Calculated properties

When the Ir_Al defect in α-Al2O3 (space group No. 167) (charge +2, spin 1, about C1 symmetry, nucleus: O with 3 Al at 1.88 to 2.04 Å and 1 Ir at 1.93 Å, 1.93 Å from the atom with the most spin) is calculated with r2SCAN on HSE06 geometries, the quadrupole coupling eQVzz/h of ¹⁷O is -4.80 MHz and the net spin on the atom (in its Voronoi cell) is 0.133 electrons. We ran r2SCAN on HSE06 geometries on the (Sc_Zr + Ta_Zr) complex in m-ZrO2 (charge -1, spin 1/2, about C1 symmetry, nucleus: O with 1 Ta at 2.02 Å and 2 Zr at 2.09 to 2.15 Å, 2.02 Å from the atom with the most spin) and found that its quadrupole coupling eQVzz/h of ¹⁷O is -1.39 MHz and its net spin on the atom (in its Voronoi cell) is 0.027 electrons.